Calculated properties

a mean-field microkinetic model on optB88-vdW//rev-vdW-DF2 (worse than guessing on published processes) gives thermal atomic layer deposition of CoSi2 from CoCl2 followed by SiH2Cl2 on the mixed Co/Si-terminated CoSi2(110) surface (doses: 10 Pa for 2 s then 100 Pa for 10 s, with 5 s purges) (remark: this model missed its lab check; growth may be false or begin too cold, as the functionals may put it too far downhill; growth from the precursor alone may be false; some by-products' volatility is assumed; saturation is unsure, as dense layers rebuild the surface; self-limited growth; the amount may depend on the film's assumed reach) a net Co GPC at 100 °C of 16 atoms/nm² and a net Si GPC at 100 °C of 33 atoms/nm².